Computed values

- In2SeS, Te substituting for Se in a sheet, 1 in 9: HSEsol (remark: doubtful) E_vac − E_VBM 6.45 eV
- Ga2AlSb3(010) (Imm2, #44), 19.5-Å-thick slab: PBE0@PBE E_vac − E_VBM 5.23 eV
- CsCNO(001) (Pnma, #62), 11.2-Å-thick slab: PBE+D4 E_vac − E_VBM 5.62 eV
- PbSnSSe(11-20) (R3m, #160), 6.3-Å-thick slab: GGA-PBEsol E_vac − E_VBM 4.29 eV